First-principles data

Calculations on VNiZn (Pmmn, No. 59) with r2SCAN meta-GGA (remark: With all its spins parallel, the crystal lies 2.3 meV per spin above this order in r2SCAN, which is far less than in the model. So its spins don't follow the model, and none of these values can be relied on) yield a mean spins with what they induce (V) of 0.62 μB.
Calculations on KVP2S7 (C2, No. 5) with r2SCAN meta-GGA yield a mean spins with what they induce (V) of 2 μB.
Calculations on Na2CoTeO6 (Cc, No. 9) with r2SCAN+U yield a mean spins with what they induce (Co) of 1 μB.
With r2SCAN+U, we obtain for HoCrO4 (I41/a) a mean spins with what they induce (Cr) of 1 μB.
Calculations on Ba2TaNbO6 (Fm-3m) with r2SCAN meta-GGA (remark: With all its spins parallel, the crystal lies 1.3 meV per spin above this order in r2SCAN, which is far less than in the model. So its spins don't follow the model, and none of these values can be relied on) yield a mean spins with what they induce (Nb) of 0.50 μB.
Calculations on RbNaFeBr4 (P21, No. 4) with r2SCAN+U+rVV10 yield a mean spins with what they induce (Fe) of 4 μB.
Calculations on MnPtPaO6 (C2/c, No. 15) with r2SCAN meta-GGA yield a mean spins with what they induce (Mn) of 4 μB.
With r2SCAN meta-GGA, we obtain for NbV2Mn3 (P4/mmm, No. 123) (remark: may be wrong, to judge by measurements) a mean spins with what they induce (V) of 2.29 μB.
With r2SCAN meta-GGA, we obtain for RuOF2 (P21/c, No. 14) a mean spins with what they induce (Ru) of 1.1 μB.
Calculations on RaCo2N2 (I4/mcm, No. 140) with r2SCAN meta-GGA (remark: With all its spins parallel, the crystal lies 4.7 meV per spin above this order in r2SCAN, which is far less than in the model. So its spins don't follow the model, and none of these values can be relied on) yield a mean spins with what they induce (Co) of 0.55 μB.
Calculations on Rb4RuO5 (C2, No. 5) with r2SCAN meta-GGA yield a mean spins with what they induce (Ru) of 1.98 μB.
With r2SCAN meta-GGA, we obtain for BiCrO4 (Fddd) a mean spins with what they induce (Cr) of 1 μB.
Calculations on ScRuSbO6 (P42nm, No. 102) with r2SCAN meta-GGA yield a mean spins with what they induce (Ru) of 2 μB.
With r2SCAN meta-GGA, we obtain for V6PtGe (Pm-3) (remark: With all its spins parallel, the crystal lies 2.5 meV per spin above this order in r2SCAN, which is far less than in the model. So its spins don't follow the model, and none of these values can be relied on) a mean spins with what they induce (V) of 0.70 μB.
With r2SCAN+U, we obtain for La2Mn2O7 (Fd-3m, No. 227) a mean spins with what they induce (Mn) of 3 μB.
With r2SCAN+rVV10, we obtain for BaGdCuSe3 (Cmcm, No. 63) a mean spins with what they induce (Gd) of 7 μB.
Calculations on Rb2CuClF3 (Aea2, No. 41) with r2SCAN+U yield a mean spins with what they induce (Cu) of 1 μB.
Calculations on Li4CoPoO6 (C2) with r2SCAN+U yield a mean spins with what they induce (Co) of 3 μB.
Calculations on Sc2ZrGa4 (Immm, No. 71) with r2SCAN meta-GGA yield a mean spins with what they induce (Sc) of 0.36 μB.
With r2SCAN meta-GGA, we obtain for Ba2MnSe2F2 (P-4m2, No. 115) a mean spins with what they induce (Mn) of 4.88 μB.
Calculations on LaInIrO6 (P-31c, No. 163) with r2SCAN meta-GGA yield a mean spins with what they induce (Ir) of 2.83 μB.
With r2SCAN+U, we obtain for cubic perovskite RbCoF3 a mean spins with what they induce (Co) of 3 μB.
With r2SCAN meta-GGA, we obtain for trirutile Fe2TeO6 a mean spins with what they induce (Fe) of 4.84 μB.
Calculations on CrVS3 (R-3) with r2SCAN meta-GGA yield a mean spins with what they induce (Cr) of 3 μB and a mean spins with what they induce (V) of 2 μB.
With r2SCAN+U, we obtain for CsFe(SO4)2 (P-3, No. 147) a mean spins with what they induce (Fe) of 5 μB.
With r2SCAN+U, we obtain for BiMnO(PO4) (P21/c, No. 14) a mean spins with what they induce (Mn) of 5 μB.
With r2SCAN+U, we obtain for KCrW2O8 (P-3m1, No. 164) a mean spins with what they induce (Cr) of 3 μB.
Calculations on TlCu(SeO4)(OH) (P21/m, No. 11) with r2SCAN+U yield a mean spins with what they induce (Cu) of 1 μB.
With r2SCAN+U, we obtain for LiCo(SO4)(OH) (P21/c) a mean spins with what they induce (Co) of 3 μB.
With r2SCAN+U, we obtain for MgZn2MnO4 (I-42m, No. 121) a mean spins with what they induce (Mn) of 5 μB.
With r2SCAN meta-GGA, we obtain for BaScF6 (R-3m, No. 166) a mean spins with what they induce (F) of 0.17 μB.
With r2SCAN meta-GGA, we obtain for Mg6ZnCrO8 (P4/mmm) a mean spins with what they induce (Cr) of 3.97 μB.